First-principles data

LDA run on As3Ga4InP2 (space group R3m) finished: electron effective mass = 0.03 m_e
rVV10 run on PdPtS8Sn2 (space group P-1) (remark: doubtful: it relaxed to a cell whose proportions differ from the given one's by over 8%) finished: bulk modulus = 46 GPa
PBEsol run on Cu2FeInSe4 (space group I-42m) finished: volume = 22 Å³/atom
PBEsol run on LiLuOS (space group P4/nmm) finished: shear modulus (Hill average) = 36.30 GPa, Young's modulus (Hill average) = 94.40 GPa, elastic constant C11 = 182.0 GPa, elastic constant C12 = 42.41 GPa, elastic constant C13 = 38.09 GPa